{"compound": "magnesium cyanamide", "space_group": "P6_3/mmc", "system": "N-site S, at the allowed chemical potentials that minimize its formation energy", "method": "r²SCAN with HSE06 band edges", "E_form (E_F at midgap) [eV]": 4.53}
{"compound": "(111) A15 Mo3Ir surface", "system": "top layer 3 Mo, then Ir", "method": "r2SCAN meta-GGA", "work function [eV]": 4.29}